WC(10-10) deposited on MoC(10-10) / r2SCAN+rVV10 / Φ(WC) − Φ(MoC) 0.146 eV